Computed values

At the DFT-r2SCAN level, AgZn2AlSe4 (I-42m) shows a K0 of 63 GPa.
According to DFT-r2SCAN, Mg3PtGa3 (C2/m) has a K0 of 64 GPa.
According to DFT-r2SCAN, Sr2PtIrO6 (C2/m) has a K0 of 132 GPa.
According to DFT-r2SCAN, ZrFe6P4 (P-6m2) has a K0 of 152 GPa.
At the DFT-r2SCAN level, LaRu3Si2 (P6/mmm) shows a K0 of 183 GPa.
According to r2SCAN+U, MnIn2GaO6 (P1) has a K0 of 171 GPa.
According to DFT-r2SCAN, LaSiF (Cmcm) has a K0 of 92 GPa.
According to DFT-r2SCAN, Sc2Os5B4 (Pbam) has a K0 of 295 GPa.